Simulation summary

When S segregated at the Σ5 (310)[001] symmetric tilt grain boundary in fcc Ag (substitutional at the most open Ag site, one solute per 1.07 nm²) is calculated with r²SCAN (remark: this method missed its lab check), the E_seg relative to a substitutional site in bulk Ag (negative if bound) is -0.10 eV.